DFT results

PBEsol on HSE06 geometries gives Cd on Ga's site next to Mn on Ga's site in wurtzite GaN [P63mc] (charge 0, spin 3/2, about Cs symmetry, nucleus: Ga with 4 N at 1.94 to 1.95 Å, 3.22 Å from the atom with the most spin, mean of 2 alike) (remark: the isotropic part lacks core polarization) a ⁶⁹Ga isotropic hyperfine coupling of 26.4 MHz and an anisotropic part (A∥ − a_iso)/2 of the ⁶⁹Ga hyperfine interaction of 1.97 MHz.
r²SCAN molecular dynamics predicts that a primary knock-on tellurium atom in Sb₂Te₃ (tetradymite structure, PKA bonded to 6 Sb, 140-atom supercell at 0 K, r2SCAN+rVV10 lattice constants, recoil direction [0.07 -1 0.93 0.13], 47° off the nearest bond direction, impact parameter 1.9 Å to the Te atom 4.0 Å ahead) (remark: not checked against measurements; from the kinematics of one head-on collision with a free atom) has a kinematic threshold energy E_th of incident H ions for any lasting lattice damage of 402 eV, a kinematic threshold energy E_th of incident He ions for any lasting lattice damage of 106 eV, a kinematic threshold energy E_th of incident B ions for any lasting lattice damage of 43.4 eV, a kinematic threshold energy E_th of incident F ions for any lasting lattice damage of 27.7 eV, a kinematic threshold energy E_th of incident Ar ions for any lasting lattice damage of 17.2 eV and a kinematic threshold energy E_th of incident As ions for any lasting lattice damage of 13.4 eV.
TASK predicts that an O vacancy near the interface of SiO2 on GaN(1-100) (1.5 Å into the amorphous SiO2 from interface 1, at a site bonded to 2 Si) (remark: one site in one model; the defect moves or rebonds away from this site; the same calculation in HSE06 missed its lab check) has a defect transition level (+2/0) above E_V of GaN of 2.11 eV.
PBEsol ΔSCF on r²SCAN+rVV10 geometries predicts that an N atom (bonded to 2 C and Hf, and to Si of the surface) of intact adsorbed HfCp(NMe2)3 on amorphous SiO₂ surface at a coverage of 4.1 F atoms per nm² (surface concentration Γ = 0.69 nm⁻²) (remark: its lab check passed, but had no case like this; one small patch, and a learned potential made the glass; the surface is metastable, as it has a lower form) has an E_B(N 1s) (adsorbate-free surface E_vac = 0, calibrated to one experimental line) of 405.09 eV.
r²SCAN on r²SCAN+rVV10 geometries gives a surface Si atom (bonded to 3 Co and 3 Si, and to Ta of the adsorbate; level with the adsorbate-free surface's top heavy atom) beside intact adsorbed TaF5 on Si-terminated bare CoSi₂(111) surface (outermost trilayer Si-Co-Si) (surface concentration Γ = 0.91 nm⁻²) (remark: partly dissociated, with a bond stretched by over 18%) a Bader effective charge of silicon in the ground state of 0.49 e and a QTAIM charge of Si in the presence of the core hole, including the hole's charge of -0.40 e.
HSE06 gives a defect pair of the beryllium vacancy and fluorine replacing oxygen in alpha-BeO (lowest formation energy configuration for each q) (remark: not checked against measurements) a ΔV_rel (q = -1, E_F = E_V) of 3.7 Å^3, a relaxation volume of the defect with charge -1, electron chemical potential at the CBM of -4.3 Å^3, a dΔE_f/dε for (001) in-plane biaxial strain (positive in tension), q = -1, ε_F = 0 at the VBM of -144 meV/%, a rate of change of the formation energy with uniaxial-stress tensile strain along [100], q = -1, Fermi energy at the valence band edge, lowest value over orientations of -59 meV/% and a max. dE_f/dε over orientations (uniaxial stress ∥ [100], tensile ε > 0, q = -1, E_F = E_VBM) of -52 meV/%.
harmonic transition-state theory on r²SCAN+rVV10//rev-vdW-DF2 predicts that CCHCO* dissociation to CCHC* + O* at the (100) surface of iridium (remark: the same calculation in rev-vdW-DF2 missed its lab check on barriers) has a log10 of the rate constant of the forward reaction in s⁻¹ at 200 °C of -0.9, a log10 of the rate constant of the forward reaction in s⁻¹ at 300 °C of 1.4, a log10 of the rate constant of the forward reaction in s⁻¹ at 400 °C of 3.0 and a log10 of the reverse reaction rate per site in s⁻¹ at unit coverages and 300 °C of 6.9.
r²SCAN on r²SCAN+rVV10 geometries gives a surface Ru atom (bonded to O and 9 Ru, and to N of the adsorbate; 1.0 Å below the adsorbate-free surface's top heavy atom; one of 2 alike) beside intact adsorbed Mo(NtBu)2(NMe2)2 on Ru(0001)-(2×2) with 0.25 ML of O in hcp sites (surface concentration Γ = 0.57 nm⁻²) a Bader effective charge of ruthenium in the ground state of 0.36 e and a QTAIM charge of Ru in the presence of the core hole, including the hole's charge of 0.04 e.
HISS predicts that H interstitial near the amorphous HfO₂/amorphous SiO₂ interface (host a-HfO₂, depth from interface 1: 0.1 Å, bonded neighbors: 1 O at q = +1, 1 Si at q = -1, Fermi level: VBM of a-HfO₂, reservoir: H₂ molecules) (remark: one site in one model; not checked against measurements) has a formation energy, charge state +1 of -3.34 eV.
r²SCAN+rVV10 predicts that polar orthorhombic (Pca21) ZrO2 with In on 6.25% of the cation sites and compensating vacancies on 1.56% of the O sites ((111) film at +2% biaxial strain, one quasi-random Zr30In2O63 cell, lowest unconstrained path found for polarization reversal in 32 formula units) (remark: not checked against measurements; its saddle is one of uniform reversal) has a transition-state energy for polarization switching, relative to the initial polar state of 15.1 meV per formula unit.
r2SCAN predicts that substitutional Mn on Si sites at the CoSi(001)/TiN(111) interface (B20 CoSi, Ti-terminated TiN) (substituting on the most compressed Si site, one solute atom per 1.15 nm², matched at 6:15 surface cells, rotated by 0°, TiN strained by 1.5% and -2.4%) (remark: not checked against measurements; an idealized interface, with no sites tried inside the TiN; r2SCAN probably overstates its magnetism; the host has moments that may be an artifact; the interface was relaxed in a higher electronic state) has a segregation energy E_seg (zero: solute substituting in bulk CoSi, negative: bound) of 0.01 eV.
HSE06-D3(BJ)//r²SCAN+rVV10 gives the etch step (*Ge)GeHF2 + HF(g) → *GeH + GeHF3(g) (HF breaking the last Ge-Ge back bond) on H/Ge(111) at a coverage of one H on every top-layer Ge atom (1.25 nm² surface cell) (remark: not checked against measurements) a binding energy of the reactant to the surface (negative if bound) of -0.34 eV, an E(separated products) − E(separated reactants) of 0.24 eV, an adsorbed product complex energy with respect to the isolated reactants of 0.00 eV and a desorption energy of the gas-phase product of 0.24 eV.